Compound; Symmetry; Theory; Ag2ZnSnS4–Na2ZnSnS4 mixing energy (I-42m endmembers as reference) [meV atom⁻¹]
NaAgZnSnS4; I-4; vdW-DF-cx; 2.602